Simulation summary

Mo self-diffusion along the Σ3 (112)[1-10] symmetric tilt grain boundary in bcc Mo by r2SCAN (remark: this method missed its lab check) -> Mo vacancy migration energy along [1-10] 1.36 eV, Mo vacancy migration energy along [11-1] 1.11 eV, E_m^SIA along [11-1] for Mo 0.00 eV